{"formula": "half-Heusler ScRhTe", "xc": "r2SCANh", "low-frequency dielectric constant": 18.7}
{"formula": "BaIn2Sb4", "sg": "Pnma", "xc": "r2SCAN", "low-frequency dielectric constant": 34.3}
{"formula": "potassium perbromate", "sg": "Pnma", "xc": "HSE06", "low-frequency dielectric constant": 7.2}
{"formula": "SiSeS", "sg": "P21/c", "xc": "r2SCAN+rVV10", "low-frequency dielectric constant": 6.1}